DFT results

With r2SCAN, we obtain for an O atom (bonded to 2 Ga and 2 Zn at 1.90 to 2.26 Å) in melt-quenched amorphous InGaZnO4 (quench rate 270 K/ps) (non-defective cell, melt-quench realization 3) (remark: such values missed their lab check; a learned potential made the glass) an oxygen-17 quadrupolar coupling C_Q of 4.39 MHz and a η (EFG) of 0.73.
Calculations on an O atom (bonded to 1 Ga and 3 Zn at 1.83 to 2.07 Å) in Ga-Zn-O in the amorphous phase (Ga:Zn at. ratio 1:1) (non-defective cell, melt-quench realization 1) with LAK on r2SCAN geometries (remark: such values missed their lab check; a learned potential made the glass) yield an oxygen-17 quadrupolar coupling C_Q of 2.69 MHz.
Calculations on an O atom (bonded to 1 Ga and 2 Zn; to 2 Ga and 2 Zn without the defect; 2.59 Å from the defect) at an O vacancy holding one H (charge -1; as H on metal; the missing O was bonded to 2 Ga and 2 Zn; nearest metals Ga at 1.4 Å, Ga at 1.7 Å, Ga at 2.1 Å, Ga at 3.0 Å and Ga at 3.6 Å) in Ga-Zn-O in the amorphous phase (Ga:Zn at. ratio 5:1) with LAK on r2SCAN geometries (remark: such values missed their lab check; a learned potential made the glass; metals trap two of the electrons, and in HSE06 such forms are almost never as stable as charge +1) yield an oxygen-17 quadrupolar coupling C_Q of 4.77 MHz.
Calculations on an O atom (bonded to 3 In at 2.06 to 2.12 Å) in amorphous In-Ga-Zn oxide (In:Ga:Zn = 4:2:3) (defect-free, quenched sample 4) with HSE06 on r2SCAN geometries (remark: such values missed their lab check; a learned potential made the glass) yield an oxygen-17 quadrupolar coupling C_Q of 5.53 MHz.
With r2SCAN, we obtain for an O atom (bonded to 2 In and 1 Ga at 1.80 to 2.26 Å) in a-In–Ga–Zn–O with cation ratio In:Ga:Zn = 1:2:1 (non-defective cell, melt-quench realization 4) (remark: such values missed their lab check; a learned potential made the glass) an oxygen-17 quadrupolar coupling C_Q of 4.66 MHz and a η (EFG) of 0.84.
Calculations on an O atom (bonded to 3 In and 1 Ga; 3.25 Å from the defect) at interstitial H (charge -1; as a hydroxyl; nearest metals Ga at 2.4 Å, Ga at 2.5 Å, In at 2.6 Å, Zn at 3.0 Å and In at 3.1 Å) in a-In–Ga–Zn–O with cation ratio In:Ga:Zn = 5:1:3 with LAK on r2SCAN geometries (remark: such values missed their lab check; a learned potential made the glass; it may ionize in a larger cell; metals trap two of the electrons, and in HSE06 such forms are almost never as stable as charge +1; includes a lasting rearrangement of the glass) yield an oxygen-17 quadrupolar coupling C_Q of 2.49 MHz.
With HSE06 on r2SCAN geometries, we obtain for an O atom (bonded to 2 In and 2 Zn; 3.32 Å from the defect) at interstitial H (charge -1; as a hydroxyl; nearest metals Zn at 2.4 Å, Zn at 2.4 Å, Zn at 2.5 Å, In at 2.7 Å and In at 3.0 Å) in In-Zn-O in the amorphous phase (In:Zn at. ratio 1:1) (remark: such values missed their lab check; a learned potential made the glass; it may ionize in a larger cell; metals trap two of the electrons, and in HSE06 such forms are almost never as stable as charge +1) an oxygen-17 quadrupolar coupling C_Q of 3.25 MHz.
Calculations on an O atom (bonded to 2 In and 1 Ga; 3.70 Å from the defect) at an O vacancy holding one H (charge -1; as H on metal; the missing O was bonded to 4 In; nearest metals In at 1.8 Å, In at 2.0 Å, In at 2.6 Å, In at 2.8 Å and In at 3.4 Å) in a-In–Ga–Zn–O with cation ratio In:Ga:Zn = 4:1:1 with HSE06 on r2SCAN geometries (remark: such values missed their lab check; a learned potential made the glass; it may ionize in a larger cell; metals trap two of the electrons, and in HSE06 such forms are almost never as stable as charge +1) yield an oxygen-17 quadrupolar coupling C_Q of 5.23 MHz.